Calculated properties

Formula; System; Method; Remark; Energy change on co-adsorbing the two unreacted molecules (negative means bound) [eV]; ΣE(isolated products) − ΣE(isolated reactants) [eV]; ΔE (separated reactants → adsorbed products) [eV]; ΔE for desorbing both volatile reaction products [eV]
Si(110) surface with each topmost Si atom bonded to one F atom; etch step (*Si)(*SiF)2SiF + H2O(g) + H2O(g) → (*Si)(*SiF)2Si(OH) + HF(g) + H2O(g) (H2O replacing F, with a second H2O as the proton's relay), 1.25 nm² cell; RPBE//r2SCAN+rVV10; not checked against measurements; -0.20; 0.31; 0.77; -0.47